Calculated properties

Within r²SCAN-D4//ωB97X-D3(BJ), the gas-phase dissociative ionization e⁻ + ZrCl3(NMe2) → ZrCl3 + NMe2⁺ (rearranged) + 2 e⁻ (remark: not checked against measurements) is found to have a thermodynamic threshold (T = 0 K) of 9.68 eV. Within HSE06 (partly with r²SCAN force constants) + T-matrix and Boltzmann transport, As on O's site in α-Ga2O3 (R-3c) (charge +5, As relaxed off the site, like an interstitial beside a vacancy, no free-carrier scattering, averaged over directions) (remark: the same calculation in r2SCAN missed its lab check on dopants that give free carriers; the defect's scattering is probably a little low; rough, as a distortion around the defect is nearly unstable) is found to have a 300 K lattice thermal conductivity at a defect density of 1E17 cm-3 of 14.7 W m-1 K-1, a phonon thermal conductivity at 300 K and a defect density of 1 × 10¹⁸ cm⁻³ of 14.5 W m-1 K-1, a κph (T = 300 K, n_def = 1 × 10¹⁹ cm⁻³) of 13.0 W m-1 K-1 and a κph (T = 300 K, N_def = 1 × 10²⁰ cm⁻³) of 7.91 W m-1 K-1. A Ge interstitial defect (Ge_i) in orthorhombic RhSi (Pnma) was studied in PBEsol on r²SCAN geometries (remark: not checked against measurements; it pushes an atom of Si off its site), where its solution energy of Ge relative to bulk Ge equals 2.94 eV. Within r²SCAN+rVV10, an isolated slab with 8 metal-atom layers built from bulk P21/c Hf0.5Zr0.5O2 in the (110) orientation (Hf and Zr occupying alternate planes, O adatoms in a peroxide configuration, 1 per side per 38 Å² surface cell) (remark: not checked against measurements; the k-mesh can miss a band edge) is found to have an electron affinity χ referenced to the bulk CBM on the side with the higher vacuum level of 2.32 eV and an electron affinity χ of the lower-E_vac face, referenced to the bulk conduction band minimum of 2.22 eV. Within r2SCAN, H interstitial in amorphous In-Al-O (In:Al = 2:1) (remark: a learned potential made the glass; not checked against measurements; some of its traps are shallow in r2SCAN, and may ionise in a larger cell) is found to have a standard deviation among sites of the energy of the hydroxyl form with two neighbouring trapped electrons minus that of the hydride form in the -1 charge state of 0.40 eV. N2O/Pd(111), clean surface (0.95 intact molecules per nm²) was studied in r²SCAN+rVV10, where its adsorbate net charge from Bader analysis equals -0.05 e and its change in work function on adsorption (ΔΦ) equals -0.26 eV. Within LAK with a full core hole on r²SCAN geometries, the mean spectrum of 8 random O atoms in amorphous GaZnO_x (Ga/Zn = 1/5) (no defects, quench #2, broadening = 1 eV, energy calibrated to expt. ZnO peak) (remark: not checked against measurements; a learned potential made the glass) is found to have a X-ray absorption cross-section σ at O K-edge peak 1 of 2 of 0.96 Mb and an oxygen K-edge photoabsorption cross section at peak 2 of 2 of 0.85 Mb. The band of the O-H stretch of OH bonded to two Hf (one mode per cell) at the reacting site before the step O-H* + O-MoO2Cl* → (O)2MoO2* + HCl (earlier: MoO2Cl2 binds at O-H and loses Cl as HCl) on hydroxylated monoclinic HfO2(001), with 7.6 bridging OH per nm² (1.1 nm² cell) was studied in PBEsol (remark: not checked against measurements), where its IR intensity per cell from the dynamic dipole normal to the surface equals 32 km/mol. Within rev-vdW-DF2 with HSE06 band edges, Be incorporated on the Ta sublattice (BeTa) in ferroelectric LiTaO3 (R3c) (μi = μi(pure element) for every species) (remark: not checked against measurements) is found to have a defect formation energy at mid-gap of 5.93 eV and a favoured charge state with the Fermi energy at the middle of the band gap of -3 e. Within HSE06-D3//r²SCAN+rVV10, WCl5 on an isolated monolayer of WS2 (0.72 intact molecules per nm²) (remark: not checked against measurements) is found to have an adsorption energy, defined as E(adsorbate/surface) − E(surface) − E(free adsorbate) of -0.84 eV. Within HSE06, Ir on Al's site in Al8SbAs7 (F-43m) (an ordered alloy, on the 16e site with 3 As + 1 Sb neighbours at a mean 2.49 Å) (remark: spin-orbit coupling matters here, and is left out; less sure for a partly filled d or f shell) is found to have a (+/0) thermodynamic transition level above the valence band edge of 0.62 eV, a (+/0) thermodynamic transition level below the conduction band edge of 1.05 eV, a (0/-) thermodynamic transition level above the valence band edge of 1.28 eV and a (0/-) thermodynamic transition level below the conduction band edge of 0.39 eV. The removal of one surface atom as H2O(g) on hydroxylated α-Al2O3(1-102), with 4.1 terminal OH and 4.1 bridging OH per nm², after adsorbing 4.9 HF per nm² (1.22 nm² cell) was studied in r²SCAN+rVV10 (remark: not checked against measurements; an upper bound; the starting surface has a lower form), where its removal energy at the easiest site found, with any ligands taken from the surface equals 0.81 eV. the reaction Ru(CH3)Cp(CO)2* → Ru(CH2)Cp(CO)2* + H* on Ru(0001) precovered with 6.3 CH3 per nm² (surface cell area 1.59 nm²) was studied in harmonic transition-state theory on rev-vdW-DF2 (remark: this method missed its lab check on clean surfaces' barriers; the layer rearranges into a higher form than its reference, and a lower one may exist; the barrier may be too high, as the path starts above the reactants' lowest state; the search may have missed a lower arrangement of the layer; may be too fast, as any rise to the separated fragments isn't counted), where its log10 of the forward rate constant in s⁻¹ at 200 °C equals 7.2, its log10 of the forward rate constant in s⁻¹ at 300 °C equals 8.2 and its log10 of the forward rate constant in s⁻¹ at 400 °C equals 8.9. A free-standing (111) slab, 1.12 nm thick, of cubic RuAl (Pm-3m) (thickness 13 atomic layers, two Al-terminated surfaces, plus an ordered top-side O adlayer, areal density 6.5 at./nm², T = 300 K, I ∥ [10-1], resolved by atomic-sphere weights) was studied in r2SCAN, where its fraction of the ballistic conductance carried by layer 6 from the top (Ru) equals 13.2 %, its fraction of the ballistic conductance carried by layer 7 from the top (Al) equals 0.3 %, its fraction of the ballistic conductance carried by layer 8 from the top (Ru) equals 15.5 %, its fraction of the ballistic conductance carried by layer 9 from the top (Al) equals 0.4 %, its fraction of the ballistic conductance carried by layer 10 from the top (Ru) equals 15.1 % and its fraction of the ballistic conductance carried by layer 11 from the top (Al) equals 0.5 %. An O atom (bonded to 1 Si at 1.63 Å and 1 Hf at 1.97 Å with an angle of 142°; 0.8 Å from the defect's centre; 0.8 Å into the amorphous SiO2 from the SiO2/Hf0.5Zr0.5O2 interface nearest the channel's lower face) at an O vacancy (charge 0; 0.8 Å into the amorphous SiO2 from the SiO2/Hf0.5Zr0.5O2 interface nearest the channel's lower face) in a stack of Hf0.5Zr0.5O2 on Si(001) with an interfacial SiO2 layer was studied in HSE06 (remark: one small model of the interface; atoms move off their sites), where its ground-state intrinsic atomic orbital (IAO) charge on the oxygen atom equals -0.85 e. an intermediate of the gas-phase ligand exchange Rh(C2H4)2(acac) + AlCl3 → Rh(C2H4)2Cl + Al(acac)Cl2 (singlet, with both the old and the new bonds; acac: acetylacetonate) was studied in ωB97M-V//ωB97X-D3(BJ) (remark: not checked against measurements), where its relative enthalpy ΔH at 298 K (isolated reactants taken as zero) equals -147.4 kJ/mol. A free-standing (100) slab, 1.18 nm thick, of cubic ScAl (Pm-3m) (7-atomic-layer slab with two Al-terminated surfaces) was studied in RPBE on rescaled r²SCAN geometries (remark: this method missed its lab check on elements' work functions), where its WF equals 3.74 eV. N_O + F near the interface of amorphous SiO2 on amorphous InGaZnO4 (6.5 Å deep in a-InGaZnO4, measured from interface 1) was studied in r2SCAN (remark: one site in one model; the glass itself may hold the carrier; includes a wider rearrangement of the stack; an unsure charge correction; its depth differs with its charge; the same calculation in HSE06 missed its lab check), where its thermodynamic transition level ε(+3/-2) relative to the valence band maximum of amorphous InGaZnO4 equals 1.30 eV. Within r2SCAN, Mg on B's site next to a vacancy of N in BN (F-43m) (charge +2, atom: Mg with 3 N at 1.90 Å, part of the defect) is found to have a net Bader charge on Mg in the ground state of 1.60 e. Within r2SCAN, an O atom (bonded to 2 In and 1 Ga; 3.27 Å from the defect) at an O vacancy holding two H (charge +2; as one H on metal and a hydroxyl; the missing O was bonded to 1 In and 2 Ga; nearest metals Ga at 1.8 Å, Ga at 1.9 Å, In at 2.3 Å, Ga at 3.1 Å and Ga at 3.3 Å) in amorphous In-Ga oxide (In:Ga = 1:5) (remark: not checked against measurements; a learned potential made the glass; without the cell's charged background, about 0.2 eV higher per unit of positive charge; with the core hole its sign may differ) is found to have an initial-state O 1s core-level binding energy shift relative to the O average in the defect-free film of -1.01 eV and an O 1s binding energy shift without final-state effects, relative to the same atom in the absence of the defect of 0.28 eV. The ligand transfer F* + Al(CH3)2(OCH3) → OCH3* + AlF(CH3)2, which hands OCH3 to a top Zr atom (originally bonded to 6 F) on β-phase ZrF4(100) (1.54 nm² surface cell) was studied in ωB97M-V//r²SCAN+rVV10 (remark: not checked against measurements), where its energy of the most strongly bound state found relative to the separated reactants equals -2.70 eV and its ΔE (most strongly bound state found → separated products) equals 2.05 eV. A Cu interstitial defect adjacent to Hf incorporated on the Si sublattice (Cu_i–Hf_Si) in alpha-quartz SiO2 (charge +2, spin 1/2, about C1 symmetry, nucleus: Cu with 4 O at 1.89 to 2.24 Å, part of the defect and with the most spin) was studied in DD-PBE0 on HSE06 geometries (remark: transition-metal guests' couplings missed their lab check; the orbital term is left out, and may be large), where its axial hyperfine parameter b of copper-63 (A∥ = a_iso + 2b) equals 300 MHz. Within harmonic transition-state theory on RPBE//rev-vdW-DF2, the decomposition of SiH3N(CH3)2* to N(CH3)2* + SiH3* on Cl-covered Ni/Si-terminated NiSi(111) at 6.9 Cl/nm² (surface cell area 1.16 nm²) (remark: the layer rearranges into a higher form than its reference, and a lower one may exist; only an estimate, as no saddle converged; may be too fast, as any rise to the separated fragments isn't counted) is found to have a log10 of the probability of reaction per impinging gas molecule at 300 °C, provided the layer does not block it of -28.8. Within r²SCAN+rVV10, a shorted capacitor of tetragonal (P4mm) KNbO3 (001) between Ni-ended NiAl(001) electrodes (16 cation planes thick, ending in NbO2 below and KO above, CsCl-type NiAl strained to fit the film, abrupt single-domain model) (remark: not checked against measurements) is found to have a principal strain ε_min of the electrode constrained to the film lattice (negative if compressive) of -1.7 % and an electrode ε1 (higher principal value, matched to film, tensile +) of -1.7 %. Si incorporated on the Al sublattice adjacent to Si incorporated on the Al sublattice (SiAl–SiAl) in B3 AlAs (charge 0, Cs symmetry, local vibrational mode: the highest of 6 found about its light atoms) was studied in RPBE at r²SCAN's lattice (remark: the defect has a further local mode, which wasn't calculated; may lie within the host's longitudinal optical band), where its ω_harm (64-site cell, 1 k-point) equals 404 cm^-1. Within LC-ωPBE-D3(BJ)/SMD//B3LYP-D4, the wet-etch step in which aqueous HF2⁻ breaks the Al-N bond of the AlN cluster model AlCl2(H2O)-NHAl(OH)2(H2O) (extra explicit waters: 3, etchant: 1 M, path: new group binds to the metal first) (remark: this method missed its lab check; the change with temperature is unreliable; the metal has fewer neighbors than in many solids, so may react far more easily than its film; the metal may hold too few waters; ωB97M-V's barriers on metals are below measured ones; forms with a further bridge, which can be much lower, were left out) is found to have a per-bond log10 TST rate (rate in s⁻¹) for 1 M etchant at T = 80 °C of 5.3. Within ωB97M-V/SMD//B3LYP-D4, Si–H bond cleavage in SiH(SiH3)(OH)-H (Si cluster model) by H2O in aqueous solution (associative pathway in pure water, 3 extra explicit H2O) (remark: this method missed its lab check; the change with temperature is unreliable) is found to have a Gibbs free energy barrier at 80 °C (largest rise from the reactants or any preceding minimum) of 114.8 kJ/mol, a log10 of the per-bond transition state theory rate in s⁻¹ at 80 °C in pure H2O of -4.1, a Gibbs free energy barrier at 160 °C (largest rise from the reactants or any preceding minimum) of 128.6 kJ/mol and a log10 of the per-bond transition state theory rate in s⁻¹ at 160 °C in pure H2O of -2.6. Cr incorporated on the Ta sublattice (CrTa) in cubic TaC (Fm-3m) was studied in RPBE on r²SCAN geometries (remark: not checked against measurements), where its solution energy of Cr relative to bulk Cr and bulk Ta equals 1.61 eV. Within r²SCAN molecular dynamics, the recoil ejection of Cl from the surface of Si(111), with one H on each top Si atom, then modified (added HCl: 3.5 per nm²) (kick along the outward normal to the Cl atom, which has 1 Cl-Si bond to the surface and is outermost, 1.15 nm² cell at 0 K, one trajectory after a recoil of 4.271 eV, the departing fragment being the kicked atoms with any ligands that hung on them, less any that have broken away) is found to have a largest surface-ward force on the departing fragment of 2.69 eV/Å and a height of the departing fragment above its starting position at the greatest restoring force of 1.72 angstrom. Ti at the Ir(111)/3C-SiC(111) coincidence interface with Si-terminated SiC (area per solute 0.77 nm², supercell with 4:3 surface cells, rotation angle 30°, in-plane strains in SiC of 1.9% and 1.9%) was studied in r2SCAN (remark: this method missed its lab check; an idealized interface, with no sites tried inside the SiC; the conductor would break within itself first; includes a transfer of charge that parted faces wouldn't have), where its Rice-Wang ΔW_sep per solute, solute retained on the cleaved SiC surface (< 0 embrittling) equals 2.84 eV and its ΔW_sep (solute on the SiC fracture surface) equals 0.59 J/m^2. Within r2SCAN, a N monovacancy adjacent to As incorporated on the N sublattice (VN–AsN) in wurtzite GaN (net spin moment: 0 μB for charge +3, 1 μB for charge +2, metastable defect configuration for charge +2) (remark: one charge is never the lowest (negative U); one charge would lose its carrier to a band; such energies were too low in their lab check) is found to have an Eem^vert (e⁻ capture, initial q = +3) of 1.56 eV and a vertical photoionization energy for hole emission from charge state +3 of 0.81 eV. one Br atom on free-standing graphene with a divacancy whose 4 rim atoms are replaced by N and O in turn was studied in transition-state theory on HSE06-D3(BJ) on r²SCAN+rVV10 geometries (remark: not checked against measurements; bonds of the sheet break open; the atom probably desorbs more easily than it passes; rough, by a factor of ten or more; no tunnelling), where its log₁₀ of the rate in s⁻¹ of crossing the membrane's permeation barrier from the landing site (T = 25 °C) equals -43.0 and its log₁₀ of the rate in s⁻¹ of crossing the membrane's permeation barrier from the landing site (T = 400 °C) equals -12.8.